r²SCAN molecular dynamics gives a recoiling S atom in WS2 (2H polytype, bonded to 3 W, 150-atom cell at 0 K, at r2SCAN+rVV10's lattice, kicked along [-0.18 -0.82 1 0.12], 50° from pointing at a bonded neighbour, on a line that passes 0.8 Å from the W atom 3.9 Å ahead, one trajectory after a recoil of 11.9 eV) a kinetic energy of the primary knock-on atom at 442.15 fs of 0.26 eV.

r²SCAN molecular dynamics gives a recoiling P atom in InP in F-43m (bonded to 4 In, 144-atom cell at 0 K, kicked along [0.75 0.4 1], 54° from pointing at a bonded neighbour, on a line that passes 1.4 Å from the P atom 3.9 Å ahead, one trajectory after a recoil of 10.9 eV) (remark: may be off, as a trajectory didn't conserve energy well) a kinetic energy of the primary knock-on atom at 39.92 fs of 3.54 eV, a kinetic energy of the primary knock-on atom at 59.66 fs of 1.78 eV, a kinetic energy of the primary knock-on atom at 86.82 fs of 0.86 eV, a kinetic energy of the primary knock-on atom at 133.29 fs of 0.77 eV, a kinetic energy of the primary knock-on atom at 195.83 fs of 0.69 eV and a kinetic energy of the primary knock-on atom at 289.74 fs of 0.44 eV.